a regular Ge-Ge bond near the interface of GeO2 on Ge(001) (1.1 Å into the Ge from interface 1, total charge 0, reaction: Ge-Ge + HF → Ge-F + H-Ge) was studied in HISS (remark: one path at one site in one model; not checked against measurements), where its forward barrier equals 2.78 eV, its reverse barrier equals 1.39 eV and its reaction energy (final less initial state) equals 1.39 eV.

a C dangling bond (backed by three Si, a C adatom over a second-layer C) near the interface of nitrided SiO2 on the polar faces of 4H-SiC (0.5 Å into the amorphous SiO2 from interface 1, the Si face, (0001), of 4H-SiC against nitrided SiO2, total charge 0, reaction: C• + H2 → C-H + H) was studied in RPBE (remark: one path at one site in one model; the same calculation in HSE06 missed its lab check), where its forward barrier equals 0.35 eV, its reverse barrier equals 0.27 eV and its reaction energy (final less initial state) equals 0.09 eV.

a dangling-bond center Ga2Al≡As• near the interface between Al₂O₃ and an As-terminated GaAs(001) substrate (1.0 Å into the GaAs from interface 2, the lower As-terminated (001) face of GaAs against Al2O3, total charge 0, reaction: As-H → bare As + H in a nearby bond) was studied in r²SCAN (remark: one path at one site in one model; the bonds that change differ from those named; not checked against measurements), where its forward barrier equals 1.59 eV.

Within RPBE, an O vacancy near the interface of the (001) face of monoclinic HfO₂ on amorphous SiO₂ (2.2 Å into the amorphous SiO2 from interface 1, total charge 0, reaction: Si-Si + H2O → Si-OH + H-Si) (remark: one path at one site in one model; a route with other bond changes is lower; an end point may not be fully relaxed; may include a change elsewhere in the stack; not checked against measurements) is found to have a forward barrier of 1.70 eV and a reverse barrier of 2.48 eV.

A Si dangling bond (backed by three Si, a centre of the Pb family) near the interface of SiO₂ on biaxially strained Si₀.₇₅Ge₀.₂₅(110) (in-plane lattice constant of Si) (0.7 Å into the Si0.75Ge0.25 from interface 2, total charge +1, reaction: Si-H + H on an anion → bare Si + H2) was studied in HISS (remark: one path at one site in one model; the H2 is bound to the site; an end point may not be fully relaxed; the same calculation in HSE06 missed its lab check), where its forward barrier equals 0.63 eV, its reverse barrier equals 0.15 eV and its reaction energy (final less initial state) equals 0.47 eV.

a threefold-coordinated Si atom bonded to two Ge and one O close to the interface between a HfO₂/SiO₂ bilayer and Si₀.₇₅Ge₀.₂₅(001) epitaxially strained to Si (0.4 Å into the Si0.75Ge0.25 from interface 4, the lower (001) face of Si0.75Ge0.25 against SiO2, total charge 0, reaction: Si• + H2 → Si-H + H) was studied in r2SCAN+rVV10 (remark: one path at one site in one model; the released atom ends up bonded, not free; the same calculation in HSE06 missed its lab check), where its forward barrier equals 0.99 eV.

Within HSE06, a regular O atom near the interface of amorphous HfO2 on amorphous InGaZnO4 (1.8 Å into the amorphous HfO2 from interface 2, total charge +1, reaction: O-H → H on another O, sought towards the channel's middle) (remark: one path at one site in one model; not checked against measurements) is found to have a forward barrier of 0.85 eV.

Within HISS, a Si dangling bond (backed by two N and one O) near the interface of Si4O5N2 on Si(001) (1.9 Å into the amorphous Si4O5N2 from interface 1, total charge 0, reaction: Si-H + HCl → Si-Cl + H2) (remark: one path at one site in one model; not checked against measurements) is found to have a forward barrier of 2.04 eV, a reverse barrier of 2.27 eV and a reaction energy (final less initial state) of -0.24 eV.

Within r²SCAN, O-vacancy defect near the interface of an amorphous HfO₂ film on amorphous In₂O₃ (0.0 Å into the amorphous HfO2 from interface 1, total charge +2, reaction: H in the O vacancy + H on a nearby anion → the vacancy + H2) (remark: one path at one site in one model; an end point may not be fully relaxed; may include a change elsewhere in the stack; the start differs between HSE06 and r2SCAN; not checked against measurements) is found to have a forward barrier of 0.74 eV and a reaction energy (final less initial state) of 0.52 eV.

Within LC-ωPBE, a near-interface Si dangling bond with three Si back-bonds at Al₂O₃/Si(001) (0.9 Å into the Si from interface 1, the upper (001) face of Si against Al2O3, total charge 0, reaction: Si• + NH3 → Si-NH2 + H) (remark: one path at one site in one model; the bonds that change differ from those named; the released atom ends up bonded, not free; not checked against measurements) is found to have a forward barrier of 1.85 eV.

a Si DB backed by three O atoms near the Si(001)/SiO₂ interface (3.1 Å into the amorphous SiO2 from interface 1, total charge +1, reaction: Si-H + H on an anion → bare Si + H2) was studied in HISS (remark: one path at one site in one model; the H2 is bound to the site; the same calculation in HSE06 missed its lab check), where its forward barrier equals 1.25 eV, its reverse barrier equals 0.29 eV and its reaction energy (final less initial state) equals 0.96 eV.

Si dangling bond with two Si and one O back bonds near the interface of Si(001) with a HfO₂/SiO₂ stack (0.5 Å into the Si from interface 4, the lower (001) face of Si against SiO2, total charge 0, reaction: Si• + H2O → Si-OH + H) was studied in HISS (remark: one path at one site in one model; the molecule starts bonded to another atom; the released atom ends up bonded, not free; not checked against measurements), where its forward barrier equals 1.63 eV and its reaction energy (final less initial state) equals -0.16 eV.

Within r²SCAN, a Si dangling bond (backed by three O) near the interface of SiO2 on Si0.5Ge0.5(001) strained to Si (3.6 Å into the amorphous SiO2 from interface 2, total charge 0, reaction: Si• + H2O → Si-OH + H) (remark: one path at one site in one model; an end point may not be fully relaxed; the path dips below its start; not checked against measurements) is found to have a forward barrier of 0.45 eV and a reaction energy (final less initial state) of -0.33 eV.

Within HISS, O-vacancy defect near the interface of an amorphous Al₂O₃ film on amorphous InGaZnO₄ (1.6 Å into the amorphous InGaZnO4 from interface 2, total charge 0, reaction: the O vacancy + H2 → 2 H on its cations) (remark: one path at one site in one model; not checked against measurements) is found to have a forward barrier of 1.43 eV, a reverse barrier of 1.09 eV and a reaction energy (final less initial state) of 0.34 eV.

an O vacancy near the interface of amorphous La2O3 on amorphous SiO2 (3.1 Å into the amorphous La2O3 from interface 1, total charge +1, reaction: H in the O vacancy → the vacancy + H on a nearby anion) was studied in r²SCAN (remark: one path at one site in one model; a lower spin state wasn't relaxed; not checked against measurements), where its forward barrier equals 2.64 eV, its reverse barrier equals 0.15 eV and its reaction energy (final less initial state) equals 2.49 eV.

a regular In-O bond near the interface of amorphous SiO2 on amorphous InGaZnO4 (model 2) (0.4 Å into the amorphous SiO2 from interface 1, total charge 0, reaction: among the atoms of In-O + HCl, a step that breaks In-O, In-O and In-O and forms In-O, In-O, In-Cl and Zn-O) was studied in HSE06 (remark: one path at one site in one model; a more direct path may be much lower; an end point may not be fully relaxed; may include a change elsewhere in the stack; more than one step, with one saddle converged; not checked against measurements), where its forward barrier equals 0.60 eV.

Si dangling bond with two N and one O back bonds near the Si(001)/Si₂N₂O interface (3.5 Å into the amorphous Si2N2O from interface 1, total charge 0, reaction: Si• + HF → Si-F + H) was studied in HISS (remark: one path at one site in one model; the released atom ends up bonded, not free; an end point may not be fully relaxed; not checked against measurements), where its forward barrier equals 1.07 eV, its reverse barrier equals 1.58 eV and its reaction energy (final less initial state) equals -0.51 eV.

near-interfacial oxygen vacancy in the HfO₂/Si(001) system (0.3 Å into the amorphous HfO2 from interface 1, the upper (001) face of Si against HfO2, total charge +1, reaction: H in the O vacancy → the vacancy + H on a nearby anion) was studied in r²SCAN (remark: one path at one site in one model; not checked against measurements), where its forward barrier equals 1.96 eV, its reverse barrier equals 2.02 eV and its reaction energy (final less initial state) equals -0.06 eV.

Within r²SCAN, an O vacancy near the interface of Hf0.5Zr0.5O2/SiO2 on Si(001) (1.1 Å into the amorphous Hf0.5Zr0.5O2 from interface 2, the first interface of SiO2 with Hf0.5Zr0.5O2, total charge +1, reaction: H in the O vacancy → the vacancy + H on a nearby anion) (remark: one path at one site in one model; not checked against measurements) is found to have a forward barrier of 3.07 eV, a reverse barrier of 0.45 eV and a reaction energy (final less initial state) of 2.62 eV.

Within r²SCAN, a Ga dangling bond back-bonded to three N atoms near the interface of Si₃N₄ on the polar faces of GaN (0.6 Å into the GaN from interface 1, the Ga face, (0001), of GaN against Si3N4, total charge 0, reaction: Ga-H + HF → Ga-F + H2) (remark: one path at one site in one model; a doubtful saddle; no saddle lies above both ends; not checked against measurements) is found to have a forward barrier of 0.00 eV and a reverse barrier of 0.89 eV.

a near-interface N dangling bond with mixed back bonds (two Ga, one Al) for Si₃N₄ on polar-oriented Al₀.₂₅Ga₀.₇₅N (1.0 Å into the Al0.25Ga0.75N from interface 2, the N face, (000-1), of Al0.25Ga0.75N against Si3N4, total charge +1, reaction: N-H + H on an anion → bare N + H2) was studied in HSE06 (remark: one path at one site in one model; the bonds that change differ from those named; the H2 is bound to the site; a doubtful saddle; no saddle lies above both ends; more than one step, with one saddle converged; the path dips below its start; a lower spin state wasn't relaxed; not checked against measurements), where its forward barrier equals 4.68 eV.

Within r²SCAN, host Zn-O bond close to the interface of an amorphous Al₂O₃ film on amorphous InGaZn₄O₇ (0.2 Å into the amorphous Al2O3 from interface 1, total charge 0, reaction: among the atoms of Zn-O + HF, a step that breaks Zn-O, O-H, O-Al, Al-O, Al-O, Al-O, Al-O and F-H and forms Ga-O, O-Al, O-Al, O-Al, Al-O, Al-F, Al-O, Al-O, Al-O, Al-F, Al-O and O-H) (remark: one path at one site in one model; a more direct path may be much lower; an end point may not be fully relaxed; more than one step, with one saddle converged; the path dips below its start; not checked against measurements) is found to have a forward barrier of 0.24 eV.

Within HISS, an As DB [one Al, one Ga, one In back-bonded] near the Al₂O₃/As-terminated In₀.₅Ga₀.₅As(001) interface (1.1 Å into the In0.5Ga0.5As from interface 1, the upper As-terminated (001) face of In0.5Ga0.5As against Al2O3, total charge +1, reaction: As-H + H on an anion → bare As + H2) (remark: one path at one site in one model; the bonds that change differ from those named; not checked against measurements) is found to have a forward barrier of 1.24 eV, a reverse barrier of 0.94 eV and a reaction energy (final less initial state) of 0.30 eV.

Within HSE06, host In-O bond close to the interface of an amorphous Al₂O₃ film on amorphous In₃GaZn₂O₈ (1.7 Å into the amorphous In3GaZn2O8 from interface 1, total charge 0, reaction: among the atoms of In-O + HF, a step that breaks In-O, Zn-O, O-Al and O-H and forms Ga-F, In-O, In-O and O-H) (remark: one path at one site in one model; a more direct path may be much lower; not checked against measurements) is found to have a forward barrier of 0.70 eV and a reverse barrier of 1.57 eV.

Within r2SCAN+rVV10, an O vacancy near the interface of SiO2 on the polar faces of Al0.25Ga0.75N (1.0 Å into the amorphous SiO2 from interface 1, the metal face, (0001), of Al0.25Ga0.75N against SiO2, total charge 0, reaction: the O vacancy + H2 → 2 H on its cations) (remark: one path at one site in one model; the reactants have a lower arrangement; not checked against measurements) is found to have a forward barrier of 0.41 eV and a reaction energy (final less initial state) of -0.90 eV.

a single O vacancy in the near-interface region of an amorphous Al₂O₃/(2̄01)-oriented β-Ga₂O₃ structure (0.7 Å into the amorphous Al2O3 from interface 2, total charge 0, reaction: the O vacancy + H2 → 2 H on its cations) was studied in RPBE (remark: one path at one site in one model; not checked against measurements), where its forward barrier equals 0.30 eV, its reverse barrier equals 1.33 eV and its reaction energy (final less initial state) equals -1.03 eV.